Calculated properties

Crystal  System  Method  Remark  Result
isolated slab with 8 metal-atom layers built from bulk P21/c HfO₂ in the (110) orientation  with 5 H2O taken up on each face per 38 Å² cell  LDA on r2SCAN+rVV10 geometries  not checked against measurements; some molecules are loosely bound and turn easily; sensitive to the arrangement of H  vacuum-level difference ΔE_vac between the two sides (absolute value) 0.01 eV
a free-standing (110) film of 8 cation layers cut from polar orthorhombic (Pca21) ZrO2  polar axis c, with 3 × (O replaced by NH) on each face per 37 Å² cell  HSE06 on r2SCAN+rVV10 geometries  not checked against measurements; sensitive to the arrangement of H  vacuum-level difference ΔE_vac between the two sides (absolute value) 0.53 eV; Δ(E_vac − E_VBM) relative to the bare film (bulk VBM, mean of the two faces) -0.29 eV
unsupported (110) nanosheet comprising 8 cationic layers of orthorhombic Pca21-Hf₀.₅Zr₀.₅O₂  polar axis c, Hf and Zr in alternate planes, with 5 H2O taken up on each face per 37 Å² cell  LDA on r2SCAN+rVV10 geometries  not checked against measurements; some molecules are loosely bound and turn easily; sensitive to the arrangement of H  vacuum-level difference ΔE_vac between the two sides (absolute value) 0.00 eV